Calculated properties

formula & space group & system & method & remark & result \\
\hline
bare AlN(10$\bar{1}$0) surface & - & N atom (in C4H12NSi; bonded to 2 C and Si, and to Al of the surface) of reacted SiMe3(NMe2) (split into C4H12NSi (on Al and N) and CH3 (on Al)), surface coverage 1.08 nm⁻² & PBEsol ΔSCF on r²SCAN+rVV10 geometries & not checked against measurements; other products may be lower & E$_{B}$(N 1s) − E$_{B}$(N 1s of N bonded to 2 C and one Si in SiMe3(NMe2) gas) 0.99 eV \\
hydroxylated monoclinic HfO2(001), with 7.6 bridging OH per nm² & - & N atom (in C6H18HfN3; bonded to 2 C and Hf, and to Hf of the surface) of the adsorbed product of the step O-H* + Hf(NMe2)4 → O-Hf(NMe2)3* + HNMe2, coverage 0.95 per nm² & HSE06 ΔSCF on r²SCAN+rVV10 geometries & not checked against measurements; the product may have lower forms & N 1s binding energy minus that of N bonded to 2 C and one Hf in Hf(NMe2)4 gas 0.06 eV \\
adsorbate-free W(110) & - & N atom (bonded to 3 W of the surface) of reacted NF3 (split into N (on W) and 3 × F (on W)), surface coverage 0.88 nm⁻² & RPBE ΔSCF on r²SCAN+rVV10 geometries & not checked against measurements; other products may be lower & N 1s chemical shift from nitrogen bonded to 3 F in the free NF$_{3}$ molecule, vacuum-referenced by adding the adsorbate-free surface's work function -12.82 eV \\
wurtzite GaN & P63mc & N on Ga's site, charge 0, atom: N with 3 Ga at 1.84 Å, 2.7 Å from the defect & PBEsol ΔSCF on r²SCAN geometries & such values missed their lab check & N 1s binding energy shift with respect to the pristine bulk -1.65 eV \\
α-cristobalite SiO$_{2}$(101) surface with 4.9 single silanol groups per nm² & - & N atom (in C8H20MoN3; bonded to C and Mo; accepting an H bond from O; one of 2 alike) of the adsorbed product of the step O-Mo(NtBu)2(NMe2)* + NH3 → O-Mo(NtBu)2(NH2)* + HNMe2 (earlier: Mo(NtBu)2(NMe2)2 binds at O-H and loses NMe2 as HNMe2), surface coverage 0.61 nm⁻² & r²SCAN ΔSCF on r²SCAN+rVV10 geometries & not checked against measurements; the product may have lower forms & core-level N 1s binding-energy shift (relative to N bonded to C and Mo in gaseous Mo(NtBu)2(NMe2)2) 0.88 eV; initial-state part of the N 1s shift (relative to N bonded to C and Mo in gaseous Mo(NtBu)2(NMe2)2) 1.28 eV; final-state (screening) part of the N 1s shift (relative to N bonded to C and Mo in gaseous Mo(NtBu)2(NMe2)2) -0.40 eV \\
beta-Si$_{3}$N$_{4}$ & - & $\mathrm{Vac_{N}}$-$\mathrm{O_{N}}$ pair, charge 0, on the N site with 3 Si at 1.73 Å and the N site with 3 Si at 1.73 to 1.74 Å, atom: N with 3 Si at 1.71 to 1.72 Å, 3.1 Å from the defect & PBEsol ΔSCF on r²SCAN geometries & such values missed their lab check & N 1s core-level shift relative to the same site in the perfect crystal -0.54 eV; N 1s BE shift referenced to the mean over N sites in the pristine host -0.44 eV \\
bare a-InGaZnO$_{4}$ & - & N atom (in C6H18N3Si; bonded to 2 C and Si; one of 2 alike) of reacted SiH(NMe2)3 (split into C6H18N3Si (on O and Zn) and H (on Ga)), surface coverage 0.86 nm⁻² & r²SCAN ΔSCF on r²SCAN+rVV10 geometries & not checked against measurements; one small patch, and a learned potential made the glass; other products may be lower & ΔBE(N 1s) vs. N bonded to 2 C and Si in SiH(NMe2)3(g) 0.59 eV; initial-state contribution to the N 1s core-level shift relative to N bonded to 2 C and Si in gas-phase SiH(NMe2)3 1.42 eV; final-state (screening) part of the N 1s shift (relative to N bonded to 2 C and Si in gaseous SiH(NMe2)3) -0.83 eV \\
hydroxylated α-Al$_{2}$O$_{3}$(0001) surface with 15.3 bridging OH groups per nm² & - & N atom (in C6H17HfN2O; bonded to 2 C and Hf; one of 2 alike) of the adsorbed product of the step O-Hf(NEtMe)3* + H2O → O-Hf(NEtMe)2(OH)* + HNEtMe (earlier: Hf(NEtMe)4 binds at O-H and loses NEtMe as HNEtMe), surface coverage 0.73 nm⁻² & HSE06 ΔSCF on r²SCAN+rVV10 geometries & not checked against measurements; the product may have lower forms & N 1s core-level shift relative to N bonded to 2 C and one Hf in gas-phase Hf(NEtMe)4 -1.40 eV \\
clean Si(100)-p(2×2) with buckled dimers & - & N atom (bonded to H and 2 C, and to Si of the surface) of intact adsorbed HNEtMe, surface coverage 0.85 nm⁻² & r²SCAN ΔSCF on r²SCAN+rVV10 geometries & not checked against measurements & core-level N 1s binding-energy shift (relative to N bonded to H and 2 C in gaseous HNEtMe) 1.56 eV; initial-state part of the N 1s shift (relative to N bonded to H and 2 C in gaseous HNEtMe) 4.04 eV; final-state (screening) part of the N 1s shift (relative to N bonded to H and 2 C in gaseous HNEtMe) -2.48 eV \\
Si$_{4}$O$_{5}$N$_{2}$ film on the Si(001) substrate & - & N atom (bonded to 3 Si at 1.71 to 1.75 Å; 2.2 Å from the defect's centre; 0.3 Å into the amorphous Si4O5N2 from the interface) at interstitial H (charge -1; 1.9 Å into the Si from the interface) in a stack & r²SCAN ΔSCF on HSE06 geometries & atoms' shifts narrowly missed their lab check; one small model of the interface & core-level shift (CLS) of N 1s from its mean binding energy inside the pristine (defect-free) amorphous Si$_{4}$O$_{5}$N$_{2}$ -1.83 eV \\
(2×2) phase of fcc-site O on Ir(111) at 1/4 ML coverage & - & N atom (bonded to 2 C and Ti; one of 2 alike) of intact adsorbed Ti(NMe2)4, surface coverage 0.98 nm⁻² & PBEsol ΔSCF on r²SCAN+rVV10 geometries & not checked against measurements; partly dissociated, with a bond stretched by over 18% & N 1s core-electron binding energy shift (ΔCEBE) referenced to N attached to 2 C and one Ti in gaseous Ti(N(CH3)2)4 after addition of the work function of the surface without adsorbates 0.39 eV \\
amorphous Al$_{2}$O$_{3}$ sandwiched between TiN(001) electrodes with 5.2 additional O atoms/nm² & - & N atom (bonded to 1 N at 1.35 Å and 3 Ti at 1.94 to 2.20 Å; bonded to the added N; in the electrode's outer plane) at interstitial N (1.0 Å outside the electrode's outer plane) in a stack & LAK ΔSCF on r²SCAN geometries & atoms' shifts narrowly missed their lab check; one small model of the interface; the stack has a lower, rebuilt form; includes a wider rearrangement of the stack; atoms move off their sites & N 1s BE shift vs. the same atom without the defect 1.39 eV \\